Q: What does r2SCAN meta-GGA give for a Ge_As center (site 3 of 3) in As₄Au₃Ba₂Cu (#21) (1-in-12 replacement)?
A: The density of states N(E) averaged over approximately EF ± 0.4 eV is 0.351 states/eV per atom.

Task: estimate the DFT (PBEsol) result for the (100) face of Cu₂Ni₅Ti (#139) (thickness t = 5.4 Å).
Answer: WF 4.85 eV

Q: What does DFT (PBEsol) give for a Va_P× center (site 3 of 4) in Al₃In₃P₄Sb₂ (#1) (simulation box of 48 atoms)?
A: The calculated HOMO-LUMO energy gap ΔEHL is 0.000 eV.

Task: estimate the r2SCAN meta-GGA result for In3NAsSb (Imm2).
Answer: density of states N(E) averaged over approximately EF ± 0.4 eV 0.170 states/eV per atom

Q: What does r²SCAN+D3(BJ)-ATM give for a Sᵢ× center in ordered W₀.₇₅Mo₀.₂₅S₀.₇₅Se₁.₂₅ (#6) (simulation box of 24 atoms)?
A: The calculated largest energy gap near the Fermi level is 0.775 eV and the calculated HOMO-LUMO energy gap ΔEHL is 0.775 eV.

Q: What does DFT-LDA give for GaInNSb (#31)?
A: The density of states N(E) averaged over approximately EF ± 0.2 eV is 0.174 states/eV per atom.

Q: What does r2SCAN meta-GGA give for a neutral Nb vacancy in NbCr4Ga (F-43m) (24-atom cell, from the pure elements)?
A: The formation energy E_f is 4.84 eV.

Q: What does HSE06 hybrid DFT give for the (001) face of YInO₃ (yttrium indium oxide) (#62) (thickness t = 10.9 Å)?
A: The calculated lowest direct band-gap energy E_dir is 3.369 eV.

Q: What does HSE06 hybrid DFT give for a Hf_Sc center in AsMnOSc (#129) (1-in-8 replacement)?
A: The density of states N(E) averaged over approximately EF ± 0.4 eV is 0.261 states/eV per atom, the spin polarization around the Fermi energy is 16.44 % and the largest on-site spin moment is 3.668 μB.

Task: estimate the r²SCAN+SOC result for Te substituting for I in Mo3S3I (R-3) (1 in 4).
Answer: substitution energy 0.72 eV

Task: estimate the SevenNet-l3i5 (machine-learned potential) result for the (110) face of CoGeMgRu (#216) (thickness t = 18.8 Å).
Answer: E_surf 1.40 J/m²

Task: estimate the r²SCAN+SOC result for the (10-11) face of hexagonal yttrium disilicide (thickness t = 7.8 Å).
Answer: calculated bandgap 0.00 eV
When bulk YSi2 (phase not stated) is measured, the band gap is 0 eV (metallic, no gap).

Q: What does r2SCAN meta-GGA give for MgZn3SeTe3 (Pmm2)?
A: The incompressibility is 50 GPa.

Q: What does PET-OMat-S (machine-learned potential) give for CoNi₃Pd₃ (#44)?
A: The V/N is 12.9 A^3/atom.

Q: What does HSE06 hybrid DFT give for a Va_La× center in InLaY₂ (#119) (simulation box of 36 atoms)?
A: The density of states N(E) averaged over approximately EF ± 0.4 eV is 0.952 states/eV per atom.

Task: estimate the HSE03 result for the (11-20) surface of CaScCu2Ge2 (P-3m1) (6.3 Å film).
Answer: WF 4.19 eV

Q: What does r2SCAN meta-GGA give for a Ta_La center (3-fold site) in B₂CLa (#166) (1-in-6 replacement)?
A: The a is 6.642 Å, the c-axis length is 11.54 Å, the average distance from the dopant site to its 3 nearest neighbors is 2.178 Å and the change in average atomic volume is -5.553 %.

Q: What does optB88-vdW give for the (100) surface of Y3Pd2 (P4/mbm) (7.7 Å film)?
A: The density of states N(E) averaged over approximately EF ± 0.2 eV is 1.154 states/eV per atom.

Task: estimate the r²SCAN+D3(BJ) result for SSb₂Te₂ (#166).
Answer: formation enthalpy -0.21 eV atom⁻¹

Q: What does rVV10 give for Ni₅Se₂Sn (#139)?
A: The density of states N(E) averaged over approximately EF ± 0.2 eV is 0.653 states/eV per atom.

Task: estimate the PET-MAD-S 1.6 (machine-learned potential) result for AlCl₄F₄Rb₂Sc (#139).
Answer: arithmetic mean of the Voigt and Reuss shear moduli 27.45 GPa, Young's modulus (Voigt–Reuss–Hill average) 69.42 GPa, highest Γ-point phonon frequency of the simulation cell 571.0 cm-1, alloy formation enthalpy from the P4/mmm parent compounds RbScF₂Cl₂ and RbAlF₂Cl₂ -11.59 meV atom⁻¹, νH 0.264 and longitudinal sound velocity vl (polycrystalline) 5.329 km s⁻¹

Q: What does WC give for the (001) face of α-gallium dibromide (thickness t = 15.0 Å)?
A: The EA is 3.32 eV.

Task: estimate the rev-vdW-DF2 result for As₃Cd₃Pb₂Sb₃Sn (#8).
Answer: density of states N(E) averaged over approximately EF ± 0.4 eV 0.184 states/eV per atom

Task: estimate the HSEsol result for a (111) film of MoO2 (about 8 Å thick).
Answer: IP 5.99 eV

Q: What does r²SCAN+D3(BJ) give for a 2D slab of Sn₃O₄ (tritin tetroxide) (#14) (1 layer thick)?
A: The energy of cleavage is 0.38 J/m².

Q: What does DFT (PBEsol) give for a neutral Zr vacancy (next to 3 C and 3 N) in Hf3Zr3C4N2 (P-3m1) (36-atom cell, from the pure elements)?
A: The formation energy E_f is 6.95 eV.

Task: estimate the HSE06 hybrid DFT result for a Zn_Au center (6-fold site) in Au₅La (#191) (x_Zn = 10%).
Answer: density of states N(E) averaged over approximately EF ± 0.4 eV 0.474 states/eV per atom

Q: What does DFT-LDA give for the (101) face of IrTa (#141) (thickness t = 10.6 Å)?
A: The WF is 5.16 eV.

Task: estimate the evGW0@r²SCAN result for Ca2Ga2O5 (Ima2).
Answer: calculated largest energy gap near the Fermi level 4.695 eV and calculated HOMO-LUMO energy gap ΔEHL 4.695 eV

Q: What does r2SCAN meta-GGA give for HfZr2TiS2O6 (C2) (remark: doubtful: the cell and its end members may not have kept one structure)?
A: The alloy formation enthalpy from the C222 parent compounds HfZr₂TiO₈ and HfZr₂TiS₈ is 227.8 meV atom⁻¹.

Q: What does DFT (PBEsol) give for F₆Mg₂Sr (#162)?
A: The elastic modulus C44 is 42.93 GPa, the highest Γ-point phonon frequency of the simulation cell is 463.5 cm-1, the νH is 0.303, the longitudinal sound velocity vl (polycrystalline) is 5.841 km s⁻¹, the isotropic aggregate VS is 3.105 km s⁻¹ and the θD from the mean sound velocity is 432.7 K.

Task: estimate the DFT (PBEsol) result for Cd4Hg2SeSTe4 (C222).
Answer: isotropic aggregate VS 1.484 km s⁻¹ and θD from the mean sound velocity 157.3 K